Calculated properties

crystal, space group, system, functional, remark, result
Mg_Si defect 5.1 Å beneath the Si/Ti-terminated (0001) surface of Ti5Si3, -, -, r2SCAN+rVV10 on rescaled rev-vdW-DF2 geometries, "the same calculation in rev-vdW-DF2 missed its lab check on pure metals; the slab may have a lower magnetic state; run without spin, though it may be magnetic", formation energy of substitutional Mg on the Si site (referenced to the elemental solids) 3.55 eV
m-HfO2, -, "Te at the O position (TeO), charge +1, spin 1/2, on the O site with 3 Hf at a mean 2.08 Å, about C1 symmetry, nucleus: O with 3 Hf at 2.04 to 2.29 Å, 2.63 Å from the atom with the most spin", r2SCAN on HSE06 geometries, this charge is never the stable one; in a test radical the isotropic part was over 25% off the all-electron value, ¹⁷O A_iso -28.2 MHz; ¹⁷O dipolar hyperfine coupling T (A∥ = a_iso + 2T) -16.8 MHz
CuAu-type InGaAs2, -, "Ir at the Ga position (IrGa), alloy with ordered site occupancies, energetically preferred defect structure taken separately for each charge", hybrid DFT (HSE06), not checked against measurements, "relaxation volume ΔV_rel of the +1 charge state, Fermi energy at the valence band edge -2.7 Å³; defect relaxation volume in charge state +1 at EF = E_CBM 14.0 Å³; change in formation energy per unit tensile biaxial strain in the (001) plane for charge state +1 with the Fermi level at the valence band maximum -51 meV/%; minimum strain derivative of the defect formation energy over orientations, uniaxial tension along [100] of the tetragonal cell, charge state +1, Fermi level at the VBM -55 meV/%; max ∂E_form/∂ε for uniaxial stress along tetragonal [100], tension positive, maximum taken over orientations, charge state q = +1, εF = VBM 6 meV/%"
AlCl3 on NiAl(110) with mixed Al/Ni termination and an iPr-dad precoverage of 1.2 per nm², -, "1.64 nm² cell, iPr-dad: 1,4-diisopropyl-1,4-diazabutadiene", rev-vdW-DF2, this method missed its lab check on clean surfaces; the clean surface's cell may differ in width, change in E_ads with respect to the pristine surface (positive = less strongly bound) -0.39 eV
hydrogen-terminated silicon (110) with one hydrogen atom on each outermost silicon atom, -, "C atom (in C5H3F6O2; bonded to 3 F and C; one of 2 alike) of reacted hexafluoroacetylacetone (enol) (turned into C5H3F6O2 (with H from the slab, on Si)), areal coverage of 0.80 per square nanometer", r2SCAN+rVV10, other products may be lower, C-F bond length (min) 1.34 Å; longest C–F bond length 1.35 Å; length of the C–C bond 1.53 Å; z coordinate relative to the highest non-hydrogen atom of the slab without adsorbate 3.6 Å
amorphous Ga-Zn-O with Ga:Zn = 5:1, -, "Ga atom (bonded to 4 O; 2.62 Å from the defect) at interstitial H (charge -1; as H on metal; nearest metals Ga at 1.5 Å, Ga at 2.4 Å, Ga at 2.6 Å, Ga at 3.0 Å and Ga at 3.1 Å)", LAK on r2SCAN geometries, such values missed their lab check; a learned potential made the glass; usually not the lowest form at this charge, ⁷¹Ga NMR quadrupolar coupling parameter C_Q 10.9 MHz
"initially clean, unterminated 4H-SiC(11-20) after adsorbing 7.5 nm⁻² of H", -, A = 1.07 nm² per surface cell, r2SCAN+rVV10, this method missed its lab check on level shifts, "change in the vacuum level from the unmodified surface, with potentials aligned deep in the slab -0.56 eV"
short-circuited TiN(111)/Hf0.5Zr0.5O2(001)/TiN(111) capacitor with a polar Pca2_1 film and Ti-terminated electrodes, -, "ordered-alloy film of 8 cation layers, rocksalt TiN strained to the film lattice, monodomain with sharp interfaces, P relative to cubic fluorite, 1/2 N added per outermost cation at the top interface, P directed toward the top electrode", r2SCAN+rVV10, "the same calculation in HSE06 missed its lab check; a band edge is near the Fermi level in r2SCAN+rVV10, so carriers may spill into the film; electrons in the film probably pin an interface's barrier", electron barrier Φe at the interface with positive bound polarization charge 0.25 eV
"B(OH)2-OSi(OH)3 + HF reaction in water (B–O cleavage, borosilicate glass cluster model)", -, "explicit solvation by 4 further H2O, 1 mol dm⁻³ etchant, by an associative mechanism", PBE0-D3(BJ)/SMD//B3LYP-D4, this method missed its lab check, "overall free-energy barrier ΔG‡ (25 °C, largest climb from the reactants or any earlier minimum) 48.2 kJ/mol; per-bond log10 TST rate (rate in s⁻¹) for 1 M etchant at T = 25 °C 4.4"
TiN, Fm-3m, "periodically ordered alloy containing 1 Co_Ti per 8 Ti lattice sites, neutral Ti7CoN8 cell of symmetry Fm-3m, in tension along [100], other stresses relaxed", DFT (PBEsol), -, true stress σ at a tensile strain of 1% 5.01 GPa; true stress σ at a tensile strain of 2.5% 11.6 GPa; true stress σ at a tensile strain of 5% 20.2 GPa; true stress σ at a tensile strain of 7.5% 26.3 GPa; true stress σ at a tensile strain of 10% 29.8 GPa; true stress σ at a tensile strain of 11.2% 30.6 GPa
"In-Ga-Zn oxide (amorphous, 2:1:3 metal atomic ratio)", -, "Zn atom (bonded to 4 O at 1.94 to 2.17 Å), defect-free quenched configuration #7", DFT (r2SCAN), such values missed their lab check; a learned potential made the glass, C_Q(⁶⁷Zn) 30.5 MHz; electric-field-gradient (EFG) asymmetry η 0.75
short-circuited TiN(111)/HfO2(001)/TiN(111) capacitor with a polar Pca2_1 film and Ti-terminated electrodes, -, "8 cation planes thick, rock-salt TiN strained to fit the film, abrupt single-domain model, polarization counted from cubic fluorite, with 1/2 O removed for each outermost cation at its top interface, polarized toward the top interface", LDA on r2SCAN+rVV10 geometries, not checked against measurements; includes any change in the interface's reconstruction, "energy relative to the stoichiometric interface (O2 reference at 0 K, uncorrected) 5.63 eV per O removed"